Simulation summary

compound  space group  theory  computed band gap [eV]
C39H31NO4S  P1, #1  HSE06 hybrid DFT  3.27
V2MoRu3  P4/mmm  r2SCAN meta-GGA  0.00